Simulation summary

Task: estimate the r2SCAN meta-GGA result for Ga1 O4 Sc1 Zn1 in R3m (remark: without LO-TO splitting).
Answer: highest Γ-point phonon frequency 665 cm^-1